{"compound": "In₆S₇", "space_group": "#11", "system": "uniaxial strain ∥ [010]: +0.8%", "method": "PET-MAD-S 1.6 (machine-learned potential)", "strain energy [meV/atom]": 0.362, "uniaxial stress (tension positive) [GPa]": 0.607}
{"compound": "InGa₂B₂Bi₅", "space_group": "#160", "system": "(0001) plane strained biaxially by +2.4%", "method": "r2SCAN", "remark": "doubtful", "strain energy [meV/atom]": 8.728}